Formula  Space group  Case  Functional  Remark  Heat of formation [eV/atom]  expt.
tetragonal MgCdGe2P4  I-4  -  PBEsol+D3  -  -0.20  -
monoclinic HfCl4  P2/c  -  optB88-vdW  -  -2.22  formation enthalpy = -237 kcal/mol (298 K)
wurtzite ZnTe  -  -  PBE+D3  -  -0.30  ZnTe (zincblende, F-43m): formation enthalpy = -120.5 kJ/mol (298 K)
B2 NiAl  Pm-3m  -  DFT-PBE  -  -0.66  formation enthalpy = -118 kJ/mol (ordered)
tetragonal CuBiOTe  P4/nmm  -  DFT-r2SCAN  doubtful: it includes the strain energy of another functional's geometry  -0.60  -
CdMgCl4  -  free-standing 2D crystal  PET-OMat-S (machine-learned potential)  -  -1.66  -
Sn2Pb3Si3  P3m1  -  DFT-PBE  -  0.38  -
monoclinic Pt2SSe2Te  Pm  -  DFT (LDA)  doubtful: it includes the strain energy of another functional's geometry  -0.42  -
rhombohedral Pb2STe  R-3m  -  DFT-r2SCAN  -  -0.57  -
monoclinic CoNiGeSi  P21  -  DFT-r2SCAN  doubtful: it includes the strain energy of another functional's geometry  -0.22  -
tetragonal V2N  I41/amd  -  PET-MAD-S 1.6 (machine-learned potential)  -  -1.04  V2N (P-31m): formation enthalpy = -264.5 kJ/mol (298 K)
trigonal CoAgCuIn  P3m1  -  MACE-MPA-0 (machine-learned potential)  -  0.19  -
jadeite (NaAlSi2O6)  C2/c  -  MACE-MPA-0 (machine-learned potential)  -  -2.90  formation enthalpy = -3025.1 kJ/mol (jadeite, 298 K)
hexagonal KCo2In9  P6/mmm  -  DFT-PBEsol  -  -0.10  -
monoclinic Mo4S7Se  Cm  -  PBE+D3(BJ)  -  -0.97  -
monoclinic Hf2ZrSe4Te2  C2/m  free-standing 2D crystal, 1-layer-thick film  PBE+D3(BJ)  -  -1.04  -
beta-InSe  P63/mmc  sheet, 1 layer  optB86b-vdW  doubtful: it includes the strain energy of another functional's geometry  -0.41  -
cubic CaF2  -  -  SevenNet-l3i5 (machine-learned potential)  -  -3.97  formation enthalpy = -1226 kJ/mol (298.15 K)
Sc2InGaSi4O14  C2  -  SevenNet-l3i5 (machine-learned potential)  -  -2.70  -
tetragonal SrCaMoWO8  I-4  -  DFT-PBE  -  -2.60  -
trigonal Au3Cu3In2Sn  P3m1  -  DFT (LDA)  doubtful: it relaxed to a cell whose proportions differ from the given one's by over 8%  0.07  -
monoclinic Ga2AlInP4  Pm  -  DFT-PBE  doubtful: it includes the strain energy of another functional's geometry  -0.40  -
Pd2Pt2Cd8MgZn3  Fmm2  -  DFT-r2SCAN  doubtful: it includes the strain energy of another functional's geometry  -0.23  -
orthorhombic TlBiCl4  Cmmm  -  PET-MAD-S 1.6 (machine-learned potential)  -  -1.16  -